rhombohedral Sb₅Te₁₁ (0001) [R-3m] by r2SCAN+rVV10 -> surface formation energy 0.17 J/m^2
tetragonal CuAlSi₂As₄ (0 0 1) [P-42c] by DFT-r2SCAN (remark: may be polar) -> surface formation energy 0.89 J/m^2
orthorhombic calcium thulium magnesium sulfide CaTm₅MgS₈ (0 0 1) [Immm] by DFT-PBEsol -> surface formation energy 0.65 J/m^2
tetragonal Ta₉Ir₈AuGa₂Si₇ (0 0 1) [I-4m2] by DFT-r2SCAN -> surface formation energy 2.19 J/m^2
rhombohedral thallium scandium oxide TlScO₃ (10-14) [R3c] by DFT-r2SCAN (remark: may be polar) -> surface formation energy 1.36 J/m^2
spinel ZnIn2O4 [Fd-3m], (310) surface by DFT-r2SCAN (remark: may be polar) -> surface formation energy 1.34 J/m^2
Zr6Ti2Re [C2/m], (203) surface by DFT-r2SCAN -> surface formation energy 1.80 J/m^2
MgZnSiO4 [R3], (11-20) surface by DFT-r2SCAN -> surface formation energy 1.25 J/m^2
Sm2B4O9 [P-1], (100) surface by DFT-r2SCAN -> surface formation energy 0.93 J/m^2
monoclinic Cs₂RbGaOS₂ (0 0 1) [P2₁/c] by DFT-r2SCAN -> surface formation energy 0.22 J/m^2
tetragonal Fe-Ni-Be compound FeNiBe₂ (1 0 2) [P4/mmm] by DFT-r2SCAN -> surface formation energy 2.59 J/m^2
tetragonal cesium lead germanide Cs₂PbGe (0 0 1) [I4₁cd] by DFT-r2SCAN -> surface formation energy 0.21 J/m^2
chalcopyrite MgSiN₂ (1 0 1) [I-42d] by DFT-r2SCAN -> surface formation energy 2.71 J/m^2
hexagonal hafnium gold carbide Hf₂AuC (10-11) [P6₃/mmc] by DFT-r2SCAN -> surface formation energy 1.86 J/m^2
tetragonal zirconium cobalt tin telluride Zr₂Co₂SnTe (1 1 3) [P-4m2], without spin polarization by r2SCAN+rVV10 -> surface formation energy 2.14 J/m^2
tetragonal KBa₃Hf₂Nb₂O₁₂ (0 0 1) [P-4m2] by r2SCAN+rVV10 -> surface formation energy 1.31 J/m^2